DFT results

| crystal | space group | system | theory | result |
|---|---|---|---|---|
| Sc$_{6}$SnSe$_{5}$ | C2/m | neutral Se-site vacancy (site 1 of 3), 36-atom simulation cell | PBEsol | density of states within about 0.4 eV of the Fermi level 0.522 states/eV per atom |
| Hg$_{6}$Cd$_{2}$SeS$_{3}$Te$_{4}$ | Pm | - | r2SCAN | computed band gap 0.0 eV |